First-principles data

crystal	space group	case	functional	remark	result
LiAg$_{4}$Br$_{5}$	No. 87	-	r2SCAN+D3(BJ)-ATM	doubtful	hole conductivity effective mass (directional harmonic mean) 0.831 m0
ScInSe$_{2}$	No. 166	-	DFT-PBEsol	-	calculated bandgap energy 0.00 eV
GaAl2N3	Immm	-2.4% uniaxial strain along [010]	DFT (r2SCAN)	-	maximum distance from Al to its first-shell neighbors 2.073 Å; average transverse strain 0.780 %
CsK$_{2}$Tl$_{3}$I$_{6}$	No. 8	-	MACE-MPA-0 (machine-learned potential)	-	ΔE$_{f}$ -1.20 eV per atom